We ran HSE06 on the Ca_i defect in amorphous O-Al-Hf (25 at.% Al and 12.5 at.% Hf, balance O) (mean over sites) (remark: this method failed its lab check; a learned potential made the glass; the carrier often lies away from the defect) and found that its (+2/+1) level relative to the valence band maximum is 4.81 eV, its (+2/+1) level's depth below the conduction band minimum is 0.92 eV, its (+1/0) level relative to the valence band maximum is 4.74 eV, its (+1/0) level's depth below the conduction band minimum is 0.99 eV, its (+2/0) level relative to the valence band maximum is 4.77 eV and its (+2/0) level's depth below the conduction band minimum is 0.96 eV.

We ran r2SCAN on the N_O defect in amorphous O-Sn (33.3 at.% Sn, balance O) (mean over sites, Fermi level at the valence band's top, against N2 molecules and O2 molecules) (remark: the same calculation in HSE06 failed its lab check; a learned potential made the glass) and found that its ΔHf of the defect, charge state +1 is 3.56 eV, its ΔHf of the defect, charge state 0 is 4.64 eV and its ΔHf of the defect, charge state -1 is 5.76 eV.